Sb-doped tetragonal (P42/nmc) ZrO₂ with Sb on 12.5% of cation sites and compensating vacancies on 3.12% of O sites, cell and ions relaxed to zero stress, single Zr₂₈Sb₄O₆₂ SQS cell by r2SCAN (remark: the same calculation in r2SCAN+rVV10 missed its lab check; the tetragonal cell is distorted, and is tetragonal only on average) => energy relative to the polar Pca21 phase -21.4 meV per formula unit
HfO₂:Mg (Pca2₁, 3.12% cation-site substitution, 1.56% of O sites vacant for charge balance), in-plane lattice fixed to the polar phase's (001) plane at 0% biaxial strain, most stable orientation of this phase, one Hf₃₁MgO₆₃ special quasirandom structure by r2SCAN+rVV10 => effective coordination number of Mg 5.6, mean bond length of Mg 2.106 Å, effective coordination number of Hf 6.7, mean bond length of Hf 2.128 Å, effective coordination number of O 3.4, mean bond length of O 2.127 Å